| Crystal | Space group | System | Theory | 4ph share of the total scattering rate of heat-carrying phonons at 300 K (HSE06 phonon BTE) [%] | Phonon mean free path at which the normalized cumulative κ_L reaches 0.5 (BTE with HSE06, T = 300 K) [nm] |
|---|---|---|---|---|---|
| Ba2CuWO6 | I4/mmm | temperature: 300 | hybrid DFT (HSE06) | 10.9 | 11.1 |
| MnGaO3 (manganese gallium oxide) | Pmma, No. 51 | temperature: 300 | hybrid DFT (HSE06) | 15.9 | 9.1 |
| RaNiO3 (radium nickel oxide) | P6_3/mmc, No. 194 | temperature: 300 | hybrid DFT (HSE06) | 16.4 | 30.7 |
| Mg2FeGaAl2O8 | Imm2, No. 44 | temperature: 300 | hybrid DFT (HSE06) | 2.3 | 107.1 |
| KCoMn2O6 (potassium cobalt manganese oxide) | P-31m, No. 162 | temperature: 300 | hybrid DFT (HSE06) | 8.8 | 35.2 |
| YV(BO3)2 | R-3, No. 148 | temperature: 300 | hybrid DFT (HSE06) | 3.8 | 42.5 |